Simulation summary

Sn4GeS4Se6 in P3m1
functional: MGGAC
computed smallest direct gap: 1.136 eV

tetragonal Y3ZnIn2 in P4/mmm
functional: DFT-HSE06
volume: 25.3 Å³ per atom

rhombohedral Mo2TiS3Se3 in R3
functional: DFT-r2SCAN
density of states within about 0.2 eV of the Fermi level: 0.442 states/eV per atom

cubic Na2LiSb in F-43m
functional: DFT-r2SCAN
volume: 23.0 Å³ per atom

beta-Ti3Au in Pm-3n
functional: DFT-r2SCAN
lowest optical phonon at the zone centre (negative if imaginary): 106.2 cm⁻¹

tetragonal Al4As2PSb in I-4, lattice fixed to that of Ga4As2PSb
functional: DFT-HSE06
computed smallest direct gap: 1.744 eV

tetragonal VWCo2Sb2 in P-4m2
functional: optB86b-vdW+SOC
net magnetic moment: 0.48 μB per atom

TaZnAl2 in P4/mmm
functional: DFT-r2SCAN
resistivity at 300 K: 12.7 μΩ cm

orthorhombic Rb2P2SO5 in Imm2, lattice fixed to that of Cs2P2SO5
functional: DFT-r2SCAN
remark: without LO-TO splitting
highest zone-center phonon frequency: 1251 cm⁻¹

monoclinic TaNO in C2/m, (100) in-plane biaxial strain of +2.4%, no out-of-plane cell relaxation
functional: DFT-PBEsol
lowest optical phonon at the zone centre (negative if imaginary): 53.53 cm⁻¹
mean electronic relative permittivity: 7.549
long-wavelength refractive index (mean over directions): 2.748

tetragonal Nb2TaIr in P42/mmc
functional: DFT-r2SCAN
volume: 17.0 Å³ per atom

cubic RuNiCuGa in F-43m
functional: DFT-HSE06
density of states within about 0.2 eV of the Fermi level: 0.642 states/eV per atom
mean Fermi velocity: 4.929 10⁵ m/s